First-principles data

La2OS2 (Pnma)
functional: DFT-r2SCAN
La root mean square displacement (1D RMSD) at 0 K: 0.036 Å
O root mean square displacement (1D RMSD) at 0 K: 0.058 Å
S root mean square displacement (1D RMSD) at 0 K: 0.054 Å

CoScTe (F-43m)
functional: DFT-r2SCAN
Co root mean square displacement (1D RMSD) at 0 K: 0.040 Å
Sc root mean square displacement (1D RMSD) at 0 K: 0.043 Å
Te root mean square displacement (1D RMSD) at 0 K: 0.032 Å

SiAsSe (Pnna)
functional: r2SCAN+rVV10
Si root mean square displacement (1D RMSD) at 0 K: 0.050 Å
As root mean square displacement (1D RMSD) at 0 K: 0.043 Å
Se root mean square displacement (1D RMSD) at 0 K: 0.047 Å

CaPtSb (Pnma)
functional: DFT-r2SCAN
Ca root mean square displacement (1D RMSD) at 0 K: 0.051 Å
Pt root mean square displacement (1D RMSD) at 0 K: 0.035 Å
Sb root mean square displacement (1D RMSD) at 0 K: 0.035 Å

silicon pyrophosphate (P21/c)
functional: DFT-r2SCAN
Si root mean square displacement (1D RMSD) at 0 K: 0.040 Å
P root mean square displacement (1D RMSD) at 0 K: 0.035 Å
O root mean square displacement (1D RMSD) at 0 K: 0.052 Å

BaSnO2 (P21/c)
functional: DFT-r2SCAN
Ba root mean square displacement (1D RMSD) at 0 K: 0.041 Å
Sn root mean square displacement (1D RMSD) at 0 K: 0.038 Å
O root mean square displacement (1D RMSD) at 0 K: 0.068 Å

CsDyZnTe3 (Cmcm)
functional: r2SCAN+rVV10
Cs root mean square displacement (1D RMSD) at 0 K: 0.051 Å
Dy root mean square displacement (1D RMSD) at 0 K: 0.038 Å
Zn root mean square displacement (1D RMSD) at 0 K: 0.052 Å
Te root mean square displacement (1D RMSD) at 0 K: 0.041 Å

SmVO3 (Pnma)
functional: r2SCAN+U
Sm root mean square displacement (1D RMSD) at 0 K: 0.032 Å
V root mean square displacement (1D RMSD) at 0 K: 0.036 Å
O root mean square displacement (1D RMSD) at 0 K: 0.054 Å